Calculated properties

WC predicts that triclinic ordered CdGe0.5Si0.5As1.5P0.5 in #1 (remark: doubtful: it includes the strain energy of another functional's geometry) has a formation energy referenced to the I-4 phases of Cd2GeSiP4 and Cd2GeSiAs4 of 2.612 meV per atom. WC gives triclinic ordered CdGe0.5Si0.5As0.5P1.5 in #1 (remark: doubtful: it includes the strain energy of another functional's geometry) a formation energy referenced to the I-4 phases of Cd2GeSiP4 and Cd2GeSiAs4 of 3.142 meV per atom.